DFT results

Hf$_{2}$Zr$_{2}$S$_{3}$Se$_{5}$ [P3m1, #156] | r2SCAN+D3(BJ) | frequency of the lowest Γ-point optical mode (negative values denote imaginary frequencies) 15.48 cm-1
WCuAl [Imma, #74] | MACE-MPA-0 (machine-learned potential) | frequency of the lowest Γ-point optical mode (negative values denote imaginary frequencies) 81.36 cm-1
WRuCoNi [Pmmm, #47], under biaxial strain of +3% in the (001) plane, other dimensions fixed | GGA-PBEsol | frequency of the lowest Γ-point optical mode (negative values denote imaginary frequencies) 84.36 cm-1
SrCd$_{2}$N$_{2}$ [P$\bar{3}$m1, #164] | SevenNet-0 (machine-learned potential) | frequency of the lowest Γ-point optical mode (negative values denote imaginary frequencies) 90.27 cm-1
BaZn$_{2}$MgSi$_{2}$O$_{8}$ [P$\bar{3}$, #147] | CAM-B3LYP | frequency of the lowest Γ-point optical mode (negative values denote imaginary frequencies) 113.2 cm-1
Y$_{3}$PtNi$_{2}$ [P4/mmm, #123] | GGA-PBEsol | frequency of the lowest Γ-point optical mode (negative values denote imaginary frequencies) 57.78 cm-1
Y2Ru2Zn [Immm], +2.4% shear strain between [010] and [100] | HSE06 | frequency of the lowest Γ-point optical mode (negative values denote imaginary frequencies) 109.8 cm-1
W2RhAl [I4/mmm] | HSE06 | frequency of the lowest Γ-point optical mode (negative values denote imaginary frequencies) 131.3 cm-1
Pd$_{2}$Ag$_{2}$Zn [I4/mmm, #139] | HISS | frequency of the lowest Γ-point optical mode (negative values denote imaginary frequencies) 83.57 cm-1
magnesium selenide [P4$_{2}$/mnm, #136] | HSE06 | frequency of the lowest Γ-point optical mode (negative values denote imaginary frequencies) 29.92 cm-1
LiAlTe2O8 [C2/m, #12], fixed LiAlSe2O8 cell | GGA-PBEsol | frequency of the lowest Γ-point optical mode (negative values denote imaginary frequencies) 96.44 cm-1
Sr$_{2}$CAs$_{2}$ClBr [Cm, #8], -0.5% [010] uniaxial strain | r²SCAN | frequency of the lowest Γ-point optical mode (negative values denote imaginary frequencies) 38.07 cm-1